clean Si(001)-(2×1), reaction Bi (second layer) + Si (top layer) → Bi (top layer) + Si (second layer) (direct exchange between the top two layers; the two bonded atoms swap places directly, with no adatom or vacancy to help), 2.36 nm² surface cell
functional: HSE06-D3(BJ)//r²SCAN+rVV10
remark: not checked against measurements; its electronic state is in doubt
reaction energy ΔE: -1.55 eV

surface reaction CH3C(CH2)N* → CH2C(CH2)N* + H* over η2-CuAl(001) (Al/Cu termination, b < c < a setting)
functional: optB88-vdW//rev-vdW-DF2
remark: not checked against measurements
ΔE_rxn (species adsorbed separately): 0.15 eV